According to r²SCAN, Rb3BaYZrSb4 (space group P1, #1) has a net magnetic moment μ of 0.00 μ_B/atom. According to optB86b-vdW, the Rb-Ba-Pd compound Rb2Ba6Pd (space group P-3m1, #164) has a net magnetic moment μ of 0.00 μ_B/atom. At the r2SCAN+rVV10 level, CsW(O2)F5 (space group Cm, #8) shows a net magnetic moment μ of 0.00 μ_B/atom. According to HSE06+D3, CsCl3 (cesium chloride) (space group R-3m, #166) has a net magnetic moment μ of 0.00 μ_B/atom. At the r²SCAN level, the Sc-Hf-Ti compound ScHfTi (space group P-6m2, #187) shows a net magnetic moment μ of 0.00 μ_B/atom. At the r²SCAN level, Lu3ZrN4 (lutetium zirconium nitride) (space group P63/mmc, #194) (remark: the magnetic order is undecided) shows a net magnetic moment μ of 0.00 μ_B/atom. According to r²SCAN, LiSiS (space group P-3m1, #164) has a net magnetic moment μ of 0.00 μ_B/atom. According to optB86b-vdW, CsK8Br (cesium potassium bromide) (space group P4/nmm, #129) has a net magnetic moment μ of 0.00 μ_B/atom. At the r²SCAN level, CuZn2ScO4 (copper zinc scandium oxide) (space group P-3m1, #164) shows a net magnetic moment μ of 0.00 μ_B/atom. At the HSE06 level, wurtzite-derived BeSiN2 shows a net magnetic moment μ of 0.00 μ_B/atom. At the r²SCAN level, the Ti-Mo-Re compound TiMoRe2 (space group Fm-3m, #225) shows a net magnetic moment μ of 0.00 μ_B/atom. According to HSE06, AsP3 (space group R3, #146) has a net magnetic moment μ of 0.00 μ_B/atom. At the r²SCAN level, A15 Nb3Bi shows a net magnetic moment μ of 0.00 μ_B/atom. According to r²SCAN, AgZn2InSe4 (silver zinc indium selenide) (space group Pmn21, #31) has a net magnetic moment μ of 0.00 μ_B/atom. At the r2SCAN+rVV10 level, In2BiP (indium bismuth phosphide) (space group I-42d, #122) shows a net magnetic moment μ of 0.00 μ_B/atom. According to r2SCAN+U, SrCu10O6 (space group Pnna) has a net magnetic moment μ of 0.00 μ_B/atom. According to r²SCAN, Ba3Pd2S (space group Cmmm) has a net magnetic moment μ of 0.00 μ_B/atom. According to LDA, cubic BN has a net magnetic moment μ of 0.00 μ_B/atom. According to r²SCAN, Heusler Ru2TiSn has a net magnetic moment μ of 0.00 μ_B/atom. According to r2SCAN+rVV10, Na5(IO3)4F·2H2O (space group I4, #79) has a net magnetic moment μ of 0.00 μ_B/atom. According to r2SCAN+rVV10, Te3Se (space group C2/m, #12) has a net magnetic moment μ of 0.00 μ_B/atom. According to r²SCAN, BeNiO2 (beryllium nickel oxide) (space group P42/mmc, #131) has a net magnetic moment μ of 0.00 μ_B/atom. According to r²SCAN, HfW3O8 (space group P3m1) has a net magnetic moment μ of 0.00 μ_B/atom. According to r²SCAN, Ba(IO3)2·H2O (space group P-1) has a net magnetic moment μ of 0.00 μ_B/atom.